HISS run on NdRu4Sb12 (space group Im-3) finished: density of states within about 0.4 eV of the Fermi level = 0.356 states/eV per atom, spin polarisation near the Fermi level = 10.25 %, largest spin moment on one atom = 3.128 μB
r²SCAN+rVV10 run on Al1 Cr1 Se3 (space group #36) finished: volume = 22.4 Å³/atom